HSE06 on r²SCAN geometries gives a Zn atom (bonded to 4 O at 1.89 to 2.27 Å) in amorphous InGaZnO4 of low density (5.53 g/cm³) (defect-free, quenched sample 6) (remark: such values missed their lab check; a learned potential made the glass) a zinc-67 quadrupolar coupling C_Q of 46.3 MHz.